Computed values

Compound & Symmetry & Functional & Result \\
\hline
PdRhSi₂ & Pmc2₁ & r2SCAN & average QTAIM atomic volume of Rh 16.8 Å^3; average QTAIM atomic volume of Pd 16.8 Å^3; average QTAIM atomic volume of Si 11.6 Å^3 \\
AuPt₉Hf₂ & P4/mmm & r2SCAN & average QTAIM atomic volume of Hf 11.2 Å^3; average QTAIM atomic volume of Pt 17.0 Å^3; average QTAIM atomic volume of Au 16.3 Å^3 \\
Sn₄Mg₇Sr₃ & C2/m & r2SCAN & average QTAIM atomic volume of Sr 21.5 Å^3; average QTAIM atomic volume of Mg 13.3 Å^3; average QTAIM atomic volume of Sn 56.6 Å^3 \\
In₉Mg₂Sr & P4/mmm & r2SCAN & average QTAIM atomic volume of Sr 19.2 Å^3; average QTAIM atomic volume of Mg 8.3 Å^3; average QTAIM atomic volume of In 30.1 Å^3 \\
MgZn3 & Pmmn & r2SCAN & average QTAIM atomic volume of Mg 6.5 Å^3; average QTAIM atomic volume of Zn 19.3 Å^3 \\
La3PdAu2 & Cmmm & r2SCAN & average QTAIM atomic volume of La 22.6 Å^3; average QTAIM atomic volume of Pd 28.3 Å^3; average QTAIM atomic volume of Au 30.4 Å^3 \\
maricite sodium iron phosphate & - & r2SCAN+U & average QTAIM atomic volume of Na 8.1 Å^3; average QTAIM atomic volume of Fe 11.6 Å^3; average QTAIM atomic volume of P 2.8 Å^3; average QTAIM atomic volume of O 14.7 Å^3 \\
Rh₄Fe₃Cr & P4/mmm & r2SCAN & average QTAIM atomic volume of Cr 10.2 Å^3; average QTAIM atomic volume of Fe 10.4 Å^3; average QTAIM atomic volume of Rh 16.8 Å^3 \\
Sc₆AuSe₅ & C2/m & r2SCAN & average QTAIM atomic volume of Au 33.2 Å^3; average QTAIM atomic volume of Sc 11.4 Å^3; average QTAIM atomic volume of Se 29.5 Å^3 \\
Cs3Na3MgI8 & R-3m & r2SCAN+rVV10 & average QTAIM atomic volume of Cs 40.1 Å^3; average QTAIM atomic volume of Na 10.5 Å^3; average QTAIM atomic volume of Mg 6.9 Å^3; average QTAIM atomic volume of I 56.0 Å^3 \\
C₁₀H₈Cl₃NOS & P1̄ & r2SCAN+rVV10 & average QTAIM atomic volume of C 9.4 Å^3; average QTAIM atomic volume of H 6.3 Å^3; average QTAIM atomic volume of O 17.2 Å^3; average QTAIM atomic volume of N 10.5 Å^3; average QTAIM atomic volume of S 24.7 Å^3; average QTAIM atomic volume of Cl 28.5 Å^3 \\
Al₃Ta₃C & Fd3̄m & r2SCAN & average QTAIM atomic volume of Ta 15.7 Å^3; average QTAIM atomic volume of Al 14.2 Å^3; average QTAIM atomic volume of C 11.3 Å^3 \\